Simulation summary

- WSe2 (P-6m2): r2SCAN+rVV10 and r2SCAN strongest infrared line wavenumber 248 cm⁻¹, absolute infrared intensity of the most intense band 18.9 km/mol, total integrated IR intensity 28.9 km/mol, wavenumber of the highest-lying longitudinal polar phonon 310 cm⁻¹
- Ba2RuH6 (#225): r2SCAN strongest infrared line wavenumber 1405 cm⁻¹, absolute infrared intensity of the most intense band 5621 km/mol, total integrated IR intensity 6586 km/mol, wavenumber of the highest-lying longitudinal polar phonon 1467 cm⁻¹